Simulation summary

Crystal, System, Method, Remark, Transition level above valence band of amorphous La2O3 (-1/-2) [eV]
interstitial O near the interface of amorphous La2O3 on amorphous SiO2, "2.0 Å into the amorphous SiO2 from interface 1, bonded to 1 La + 1 O + 1 Si at charge 0, bonded to 2 Si at charge -2", r2SCAN meta-GGA, one site in one model; one charge is only metastable; includes a wider rearrangement of the stack; the defect moves or rebonds away from this site; its depth differs with its charge; the same calculation in HSE06 missed its lab check, -0.58